Formula, Space group, System, Method, Largest long-lived d-shell local moment in the paramagnetic state [μ_B], Instantaneous d-shell moment (maximum over sites) [μ_B]
MgVI4, R-3m, "Sr substituting for Mg, 1 in every 4 substituted", PBEsol+DMFT, 3.026, 3.112